DFT results

formula, system, theory, remark, ¹⁷O quadrupolar coupling constant C_Q [MHz], ηQ
low-density non-crystalline InGaZnO₄ (mass density 5.24 g/cm³), "O atom (bonded to 2 Ga and 1 Zn; 2.88 Å from the defect) at interstitial H (charge -1; as a hydroxyl; nearest metals In at 2.6 Å, Zn at 2.6 Å, Ga at 3.0 Å, Ga at 3.0 Å and Ga at 3.1 Å)", DFT (r2SCAN), "such values missed their lab check; a learned potential made the glass; metals trap two of the electrons, and in HSE06 such forms are almost never as stable as charge +1", 4.89, 0.81